Simulation summary

- TiAu4 [I4/m], (100) surface, 9.7 Å film: LDA N(E) within ~0.2 eV of E$_{F}$ 0.629 states/eV per atom
- Au6AgIn2Sb [Cm], Pb substituting for In (10-fold site), 1 in 6: r²SCAN N(E) within ~0.4 eV of E$_{F}$ 0.293 states/eV per atom
- TiVO4 [I41md]: PBEsol magnetic moment per atom 0.2 μB per atom
- Fe$_{7}$GaN$_{2}$ [Fm$\bar{3}$m]: PBEsol cell parameter a 7.380 Å
- 1T-TiSe$_{2}$, Hf-for-Ti substitution, 1-in-9 replacement: rVV10 N(E) within ~0.4 eV of E$_{F}$ 0.372 states/eV per atom
- CsKLi$_{2}$TiSe$_{4}$ [P2]: PBEsol E$_{f}$ -1.3 eV atom⁻¹
- NaLi2LaP2 [P-3m1], (11-20) surface, 8.6 Å film: HSE12 calculated energy band gap 1.9 eV
- La2Ru3Ni [R-3m]: PBEsol E$_{f}$ -0.2 eV atom⁻¹
- Pd$_{2}$GeO$_{6}$, nanosheet: HSE06 IP 9.3 eV
- α-TeVO$_{4}$, Ta-for-vanadium substitution, 1-in-8 replacement: HSE06 energy of substitution -1.2 eV
- BaMgBiH [P3m1]: HSE06 electron effective mass 0.24 m₀
- Cs$_{2}$AgAuCl$_{2}$Br$_{4}$ [I4/mmm], (100) face, film 11.3 angstroms in thickness: HSEsol IP 6.9 eV
- Ti$_{3}$Se$_{4}$ [P6$_{3}$/m], W-for-Ti substitution, 1-in-12 replacement: PBEsol energy of substitution 2.6 eV
- Sr$_{2}$CdAg$_{4}$Ga$_{3}$ [P$\bar{4}$m2]: PBEsol cell volume per atom 22 Å³ per atom
- Pb$_{2}$Cd$_{2}$SnSe$_{5}$ [R$\bar{3}$m]: PBEsol cell volume per atom 25 Å³ per atom
- ordered Hg$_{0.4}$Zn$_{0.6}$S$_{0.2}$Te$_{0.8}$ [Cm]: PBEsol cell volume per atom 29 Å³ per atom
- ordered Mg$_{3}$In$_{0.5}$Al$_{0.5}$ [P4/mmm]: PBEsol bulk modulus 44 GPa
- Ni$_{4}$Au$_{2}$Si$_{7}$ [C2/m], (001) face, film 22.4 angstroms in thickness: PBEsol N(E) within ~0.2 eV of E$_{F}$ 0.318 states/eV per atom
- CaAg$_{2}$SnS$_{4}$ [I$\bar{4}$2m], (100) face, film 15.3 angstroms in thickness: optB88-vdW EA 4.6 eV
- MgZrIrAl [F$\bar{4}$3m]: LDA (remark: doubtful: it includes the strain energy of another functional's geometry) E$_{f}$ -0.7 eV atom⁻¹
- NaIO3 [Pnma], (100) surface, 12.8 Å film: PBEsol calculated energy band gap 3.5 eV
- Co$_{2}$FeSi [Fm$\bar{3}$m], Mg-for-Fe substitution, 1-in-8 replacement: PBEsol+DMFT largest persistent d-electron local moment in the paramagnet 2.495 Bohr magnetons, largest instantaneous d-shell magnetic moment 2.705 Bohr magnetons
- ordered In$_{0.25}$Ga$_{0.75}$As$_{0.625}$Sb$_{0.375}$ [P3m1], P-for-As substitution (site 3 of 5), 1-in-15 replacement: r²SCAN cell parameter a 4.181 Å, c lattice constant 27.85 Å, mean dopant–neighbour distance over the 4 closest atoms 2.446 Å, change in average atomic volume -0.466 %
- Ru4Ir5Co3 [P3m1], Cu substituting for Ru (site 1 of 4), 8.33% Cu: r²SCAN N(E) within ~0.4 eV of E$_{F}$ 0.946 states/eV per atom, spin polarisation near the Fermi level -0.81 %, total spin magnetic moment of the cell 17.1 Bohr magnetons, highest spin magnetic moment among all atomic sites 1.879 Bohr magnetons
- ordered Hf$_{0.25}$Zr$_{0.75}$Cl$_{2}$ [Cm]: rVV10 calculated density 4.638 g/cm^3, average distance from each atom to its closest neighbor 2.616 Å, cell parameter a 11.79 Å, lattice parameter b 6.832 Å, c lattice constant 7.158 Å, ∠(a, c) of the conventional cell 114.0 deg
- Mo2S3Te [C2/m]: r2SCAN+rVV10 cell parameter a 26.79 Å, lattice parameter b 3.261 Å, c lattice constant 5.617 Å
- TiCr$_{2}$ [Fd$\bar{3}$m]: mBEEF N(E) within ~0.4 eV of E$_{F}$ 0.633 states/eV per atom
- Y$_{2}$PtCu$_{4}$Ga$_{3}$ [P$\bar{4}$m2], La-for-Y substitution, 1-in-8 replacement: HSE12s N(E) within ~0.4 eV of E$_{F}$ 0.432 states/eV per atom
- CaO$_{2}$ [Pna2$_{1}$], (010) face, film 3.6 angstroms in thickness: N12-SX IP 6.3 eV
- Ge3Se2S [Amm2]: r2SCAN+rVV10 cell parameter a 3.722 Å, lattice parameter b 9.017 Å, c lattice constant 8.232 Å, calculated density 4.903 g/cm^3, average distance from each atom to its closest neighbor 2.496 Å, mean S–neighbor distance (3 nearest neighbors) 2.506 Å
- HfTaS₂Se₂ [No. 10]: rev-vdW-DF2 E$_{f}$ -1.2 eV atom⁻¹
- tetragonal Ru₄IrNiAl₄ [#99], (110) facet, 6.2 Å thick film: SevenNet-0 (machine-learned potential) E$_{surf}$ 2.3 J/m2